First-principles data

[r2SCAN] Ti on the Co site at the CSL interface between Si-terminated CoSi2(111) and Ru(0001), 0.86 nm² of interface per solute atom, supercell with 7:13 surface cells, rotation angle 5.2°, in-plane strains in Ru of 2% and 2% (remark: not checked against measurements; an idealized interface, with no sites tried inside the Ru): segregation energy from its most stable form, off the lattice sites beside an empty Co site, in bulk CoSi2 (negative if bound) (most stable site) = -1.08 eV